Compound; Case; Theory; Remark; Result
a-InGaZnO4 at a low density of 5.24 g/cm³; O atom (bonded to 1 In and 2 Zn at 1.86 to 2.05 Å), quenched sample no. 8, free of defects; HSE06 on r2SCAN geometries; "such values missed their lab check; a learned potential made the glass"; ¹⁷O QCC (C_Q) 5.48 MHz
amorphous In-Zn mixed oxide with a molar In-to-Zn ratio of 1:1; "O atom (neighbours Zn at 1.91 Å (which has 4 O), Zn at 2.00 Å (4 O), In at 2.11 Å (6 O); 2.09 Å from the defect) at an O vacancy holding one H (charge +1; as H on metal; the missing O was bonded to 1 In and 3 Zn; nearest metals Zn at 1.7 Å, In at 2.2 Å, Zn at 2.4 Å, Zn at 2.5 Å and In at 3.3 Å)"; HSE06 on r2SCAN geometries; "such values missed their lab check; a learned potential made the glass"; "¹⁷O QCC (C_Q) 3.92 MHz; EFG tensor asymmetry 0.67"